First-principles data

1. CaSi3Sr [Cmcm]: r²SCAN mass per unit volume 3.05 g cm⁻³, energy relative to competing phases 25 meV/atom, cohesive energy Ec 4.05 eV per atom, N(EF) 0.38 per eV per atom
2. hexagonal FeInO3: r²SCAN mass per unit volume 6.19 g cm⁻³, energy relative to competing phases 13 meV/atom, cohesive energy Ec 4.87 eV per atom
3. LaO4V [P2_1/c]: r²SCAN mass per unit volume 5.04 g cm⁻³, energy relative to competing phases 10 meV/atom, cohesive energy Ec 6.60 eV per atom
4. LiNaSe [Pnma]: r2SCAN+rVV10 mass per unit volume 3.14 g cm⁻³, energy relative to competing phases -20 meV/atom, cohesive energy Ec 3.17 eV per atom
5. CaHfN2 [R-3m]: r²SCAN mass per unit volume 7.89 g cm⁻³, energy relative to competing phases -187 meV/atom, cohesive energy Ec 6.35 eV per atom
6. CdTe4Zn3 [I-42m]: r²SCAN mass per unit volume 5.65 g cm⁻³, energy relative to competing phases 7 meV/atom, cohesive energy Ec 2.38 eV per atom
7. O6SrTeZr [P312]: r²SCAN mass per unit volume 4.99 g cm⁻³, energy relative to competing phases 25 meV/atom, cohesive energy Ec 5.51 eV per atom
8. Fe2GeO5 [P-1]: r2SCAN+U mass per unit volume 4.95 g cm⁻³, energy relative to competing phases 28 meV/atom
9. B2Nb3 [P4/mbm]: r2SCAN+rVV10 mass per unit volume 7.90 g cm⁻³, energy relative to competing phases -34 meV/atom, cohesive energy Ec 7.31 eV per atom, N(EF) 0.27 per eV per atom; vs measured: density = 7.906 g/cm³ (X-ray density)
10. La3Ni4O2P4 [I4/mmm]: GGA-PBEsol mass per unit volume 6.58 g cm⁻³, energy relative to competing phases 10 meV/atom, N(EF) 0.40 per eV per atom
11. RhSbSc [Pnma]: r²SCAN mass per unit volume 7.77 g cm⁻³, energy relative to competing phases 61 meV/atom, cohesive energy Ec 4.99 eV per atom, N(EF) 0.43 per eV per atom
12. Ag3Al5Ba [Cmcm]: r²SCAN mass per unit volume 5.26 g cm⁻³, energy relative to competing phases 14 meV/atom, cohesive energy Ec 3.37 eV per atom, N(EF) 0.32 per eV per atom